tetragonal Ba2 O4 Pt1 Rb1 in I4/mmm by DFT (r2SCAN) => electron mass (in the ab plane) 5.1 m_e, electron mass (along c) 15 m_e